First-principles data

Q: What does HSE06+D3 give for an atomically thin sheet of PtZrSSe3 (Cm) (2 layers)?
A: The cleavage energy is 0.28 J/m2.

Q: What does HSE06+D3 give for an atomically thin sheet of Hf3S2Se3Te (Cm) (2 layers)?
A: The cleavage energy is 0.24 J/m2.

Task: estimate the r²SCAN+rVV10 result for a sheet of FeCoTe4 (P2/m) (2 layers).
Answer: cleavage energy 0.52 J/m2

Task: estimate the r²SCAN+rVV10 result for an atomically thin sheet of SnPS3 (R-3) (3 layers).
Answer: cleavage energy 0.25 J/m2

Q: What does PET-OMat-S+D3(BJ) (machine-learned potential) give for an atomically thin sheet of SnTiHfS6 (R3) (1 layer)?
A: The cleavage energy is 0.39 J/m2.

Task: estimate the rVV10 result for an atomically thin sheet of Sn2NbS6 (P-31m) (2 layers).
Answer: cleavage energy 0.27 J/m2

Task: estimate the PET-MAD-S 1.6+D3(BJ) (machine-learned potential) result for a sheet of LaAt3 (Cmcm) (1 layer).
Answer: cleavage energy 0.27 J/m2

Q: What does rVV10 give for an atomically thin sheet of ordered InSe0.5S0.5 (P6_3mc) (4 layers)?
A: The cleavage energy is 0.34 J/m2.